Calculated properties

PBEsol run on cubic Ir (Fm-3m), atomic H_ads on the (111) face, hcp-hollow adsorption of H midway between close-packed steps (type B, triangular microfacet), 3-fold coordinated by terrace Ir, H–H spacing 8.1 Å in the step direction, unreconstructed vicinal (332) with 12.5 Å terraces finished: height relative to the unrelaxed terrace = 0.97 Å, shortest hydrogen-iridium distance = 1.88 Å
PBEsol run on cubic Cu (Fm-3m), atomic B_ads on the (111) face, B adsorbed at a mid-terrace hcp site, coordinated to 3 terrace Cu atoms, on unreconstructed stepped (557) with 12.4 Å terraces and close-packed, square-microfacet A steps, one B every 7.6 Å along the step direction finished: height relative to the unrelaxed terrace = 1.12 Å, shortest boron-copper distance = 1.91 Å
PBEsol run on cubic Al (Fm-3m), In impurity on the (111) surface, In adsorbed at a terrace fcc site, one atom every 8.5 Å along the step direction, unreconstructed stepped (332) surface with 13.1 Å wide terraces separated by close-packed, {111}-microfaceted B steps finished: height relative to the unrelaxed terrace = 2.40 Å, shortest indium-aluminum distance = 2.91 Å